{"formula": "CmN", "sg": "Fm-3m, no. 225", "xc": "r²SCAN", "computed Eg [eV]": 0.0}
{"formula": "Cs2Te2", "sg": "Cmmm, no. 65", "xc": "G0W0 with spin-orbit coupling", "computed Eg [eV]": 2.0}
{"formula": "ZrTe3O8", "sg": "Ia-3", "xc": "HSE", "computed Eg [eV]": 5.1}
{"formula": "Ac3Si6N11", "sg": "P4bm, no. 100", "xc": "HSE", "computed Eg [eV]": 4.6}